With r2SCAN, we obtain for a (103)-oriented cadmium germanium phosphide chalcopyrite surface a surface energy of 0.78 J/m².
Calculations on a (001)-oriented AlCrO₃ surface (C2/c, #15) with r2SCAN+U yield a surface energy of 1.67 J/m².
With r2SCAN, we obtain for a (100)-oriented VMo₄Si₃ surface (I4/mcm, #140) a surface energy of 2.49 J/m².
With r2SCAN, we obtain for a (213̄2)-oriented Hf₅Al₃N surface (P6₃/mcm, #193) a surface energy of 2.11 J/m².
Calculations on the (100) surface of SrLu2S4 (Pnma) with r2SCAN yield a surface energy of 0.67 J/m².
Calculations on a (110)-oriented ZrTiC surface (Imma, #74) with r2SCAN yield a surface energy of 1.91 J/m².
With r2SCAN, we obtain for a (101)-oriented Pr₂Cu₇Al₃ surface (P2/m, #10) a surface energy of 1.43 J/m².
With r2SCAN, we obtain for the (101) surface of Sr-åkermanite (Sr2MgSi2O7) (P-421m) a surface energy of 1.07 J/m².
With r2SCAN, we obtain for a (101̄4)-oriented Tm₂Fe₁₇C₃ surface (R3̄m, #166) a surface energy of 2.40 J/m².
Calculations on the (20-21) surface of TiP-type HfAs (P63/mmc) with r2SCAN yield a surface energy of 1.30 J/m².
Calculations on a (103)-oriented Ca₅Hg₃ surface (I4/mcm, #140) with r2SCAN yield a surface energy of 0.63 J/m².
With r2SCAN, we obtain for a (100)-oriented TaCuAl surface (Amm2, #38) a surface energy of 2.32 J/m².